Computed values

At the r2SCAN level, an O atom (bonded to 2 Ga and 1 Zn; 3.72 Å from the defect) at interstitial H (charge -1; as H on metal; nearest metals Zn at 1.6 Å, Zn at 1.8 Å, In at 2.7 Å, Zn at 3.2 Å and Zn at 3.6 Å) in amorphous InGaZnO4 (cooled at 270 K/ps) (remark: such values missed their lab check; a learned potential made the glass; the structure isn't a minimum in HSE06; usually not the lowest form at this charge) shows a nuclear quadrupole coupling constant C_Q of ¹⁷O of 5.15 MHz and an electric field gradient asymmetry parameter of 0.71.